Simulation summary

At the HSE06-D3(BJ)//r2SCAN+rVV10 with a ωB97M-V cluster correction level, the etch step (*N)2(*NH)SiF + HF(g) → (*N)2SiF2···*NH2 (HF adding across the Si-N back bond (to *NH); biaxially strained by +2%) on β-Si3N4(0001) with 6.0 NH2 and 6.0 NH per nm² (1.56 nm² cell) (remark: r2SCAN+rVV10 missed its lab check on barriers; a higher saddle may lie on the way) shows a barrier height ΔE‡ above the adsorbed pre-reaction complex of 1.38 eV.
At the r2SCAN ΔSCF on r2SCAN+rVV10 geometries level, a C atom (in C5H7O2; bonded to 3 H and C; one of 2 alike) of reacted acetylacetone (enol) (split into C5H7O2 (on Hf) and H (on O)) on bare a-HfO2 (surface coverage 0.84 nm⁻²) (remark: its lab check passed, but had no case like this; one small patch, and a learned potential made the glass; other products may be lower) shows a C 1s binding energy (referenced to the vacuum level of the adsorbate-free surface, calibrated to one measured line) of 291.00 eV.
According to DFT (PBEsol), the band of the bend of OH bonded to Si (the 2nd highest in wavenumber of 6 such; one mode per cell) at the reacting site before the step Si-O-H* + HfCl4 → Si-O-HfCl3* + HCl (earlier: SiCl4 binds at O-H and loses Cl as HCl, then H2O replaces the grafted group's Cl with OH, releasing HCl (three times)) on (101)-oriented alpha-cristobalite SiO2 with 4.9 Q3 Si-OH surface sites per nm² (1.6 nm² surface cell) (remark: not checked against measurements) has an infrared intensity per cell for polarization perpendicular to the surface of 5.7 km/mol.
At the hybrid DFT (HSE06) level, the N–Li complex (N(O)–Li(Zn)) in IGZO (InGaZnO4) (P2/m) (ordered-cation model, O site with local environment Ga×2, Zn×2, mean 2.03 Å, N↑ − N↓ equivalent to 1 μB at q = +1 and 0 μB at q = 0) (remark: one charge is never the lowest (negative U)) shows a (0/+) donor level above the valence band of 1.59 eV and a (0/+) donor level below the conduction band of 1.43 eV.
At the hybrid DFT (HSE06) level, Sc on Al's site next to a vacancy of N in wurtzite AlN (P63mc) (charge -1, spin 1, about Cs symmetry, nucleus: N with 4 Al at 1.90 to 1.93 Å, 2.95 Å from the atom with the most spin) shows a ¹⁴N HFC principal value A_ii (lowest in magnitude) of 11.1 MHz, a ¹⁴N HFC principal value A_ii (second largest in magnitude) of 11.4 MHz, a ¹⁴N hyperfine A-tensor eigenvalue with the largest absolute value of 14.5 MHz and a core contribution to A_iso(¹⁴N) of -0.96 MHz.
At the HSE06 on r2SCAN geometries level, a Zn atom (bonded to 4 O at 1.95 to 2.07 Å) in a-InZnO (In:Zn = 2:1) (defect-free, melt-quenched sample 4) (remark: such values missed their lab check; a learned potential made the glass) shows a ⁶⁷Zn quadrupole coupling C_Q (eQV_zz/h) of 21.7 MHz.
According to transition-state theory on r2SCAN+rVV10, the reaction O-H* + O-Al(OMe)2* → (O)2Al(OMe)* + MeOH (later ligand exchange; following O-H* + Al(OMe)3 → O-Al(OMe)2* + MeOH; the grafted Al is bonded to one O and two OH of the surface) on hydroxylated α-Al2O3(0001), with 15.3 bridging OH per nm² (1.37 nm² cell) (remark: this method missed its lab check on barriers; the products lie above the transition state) has a log₁₀[k(100 °C)/s⁻¹] for the barrier-crossing step of 9.2, a log₁₀[k(200 °C)/s⁻¹] for the barrier-crossing step of 10.1, a log₁₀[k(300 °C)/s⁻¹] for the barrier-crossing step of 10.6 and a log₁₀[k(400 °C)/s⁻¹] for the barrier-crossing step of 11.0.
At the PBE0-D3(BJ)//ωB97X-D3(BJ) level, the gas-phase protolysis Rh(CH2CHCH2)3 + CH3C(O)OH → Rh(CH2CHCH2)2(CH3C(O)O) + CH3CHCH2 (remark: the same calculation in ωB97M-V missed its lab check on activation energies; part of the path wasn't followed, so the barrier may be higher) shows an activation enthalpy at 298 K relative to the separated reactants on the singlet surface of 50.5 kJ/mol.